Q: What does DFT (PBE) give for Nb₃TaN₄ [Pmm2, orthorhombic]?
A: The longest distance from Nb to its first shell of neighbours is 2.224 Å.

Task: estimate the DFT (PBE) result for SnHfCs₄Cl₁₂ [R3̄m, rhombohedral] (remark: doubtful: it includes the strain energy of another functional's geometry).
Answer: energy of formation -1.81 eV per atom

Q: What does MACE-MPA-0 (machine-learned potential) give for SnCdAu₂Li₄ [R3m, rhombohedral]?
A: The lowest optical phonon at the zone centre (negative if imaginary) is 39.19 cm⁻¹.

Q: What does WC give for gallium arsenide [P6₃/mmc, hexagonal]?
A: The density of states within about 0.2 eV of the Fermi level is 0.447 states/eV per atom and the mean Fermi velocity is 8.575 10⁵ m/s.